According to HSE06 at r²SCAN's lattice, P incorporated on the Si sublattice in hafnon (HfSiO4) (q = +1, D2d) has an average P–O bond length over 4 bonds to the defect P of 1.539 Å.
At the HSE06 at r²SCAN's lattice level, P incorporated on the In sublattice in bixbyite In2O3 (charge state +2, C2 symmetry) shows an average P–O bond length over 4 bonds to the defect P of 1.568 Å.